Calculations on Mg4LaAl3 intermetallic (P4/mmm) with PET-OMat-S (machine-learned potential) yield a G_VRH of 30.40 GPa, a Hill-averaged Young's modulus of 75.04 GPa, an elastic modulus C11 of 82.08 GPa, an elastic modulus C12 of 27.80 GPa, an elastic modulus C13 of 30.90 GPa and an elastic modulus C33 of 80.28 GPa.

With r2SCAN, we obtain for Hf2Fe7 intermetallic (C2/m) a calculated VBM–CBM gap of 0.00 eV.

Calculations on calcium zinc oxysulfide (CaZnOS) (P63mc) with HSE06 yield a calculated VBM–CBM gap of 4.13 eV. Measurements on CaZnOS (P63mc) find a band gap of 3.7 eV (hexagonal).

With PBE0, we obtain for Cd2Ag2ScLaSb4 (P3m1) a calculated VBM–CBM gap of 1.15 eV.

With GAM, we obtain for Pb2Cd2SnS5 (I4mm) a V/N of 26.4 Å3/atom.

Calculations on Ba2CoAuN (barium cobalt gold nitride) (P4/mmm) (+1% biaxial strain in the (001) plane, other dimensions held) with PBEsol yield a calculated VBM–CBM gap of 0.00 eV.

With MS0, we obtain for arsenic pentachloride (AsCl5) (P63/mmc) (on the lattice of SbCl5) an electron effective mass of 0.77 m0.

Calculations on FeRh2In (P4/mmm) with PBEsol+SOC yield an electronic DOS in a window of about ±0.2 eV centered on the Fermi energy of 0.839 states/eV per atom, a largest on-site spin moment of 3.164 Bohr magnetons and a magnitude of the largest atomic orbital magnetic moment of 0.052 Bohr magnetons.

With PBEsol, we obtain for Ba2Sc2O5 (barium scandium oxide) (P4/mmm) (at 3 GPa) a calculated direct band gap of 1.488 eV.

With PBEsol+DMFT, we obtain for MnCo3 intermetallic (P63/mmc) a long-time d-shell moment in the paramagnet (maximum over sites) of 2.714 Bohr magnetons and a maximum instantaneous local moment of a d shell of 3.173 Bohr magnetons.

With HSE06, we obtain for lanthanum orthoferrite (LaFeO3) (P4mm) a threshold energy for strong absorption (10 per micrometer) of 3.838 eV, a reflectance (589 nm) of 16.11 %, a n(589 nm) of 2.341, a k at 589 nm of 0.000, a n(193 nm) of 2.304 and a k at 193 nm of 1.851.

Calculations on Mg4Pt2GaPb intermetallic (P-6m2) (on the lattice of Mg4Pt2GaGe) with r2SCAN yield an avg. NN distance rNN of 2.622 Å and an average of the 3 shortest interatomic distances from the Pb site of 2.521 Å.